First-principles data

When LiGeI$_{3}$ (Cmc2$_{1}$) is calculated with HSE06+D3, the calculated band gap is 2.58 eV. When Cu$_{2}$CdSiTe$_{3}$S (Cm) is calculated with r2SCANh, the calculated band gap is 1.33 eV.